PBE0-D3(BJ)//ωB97X-D3(BJ) run on gas-phase dissociative electron attachment e⁻ + Ir(C5Me5)(CO) → Ir(CO) + C5Me5⁻ (remark: not checked against measurements; a ground state's spin is unsure) finished: thermodynamic energy threshold E_thr at 0 K = 2.10 eV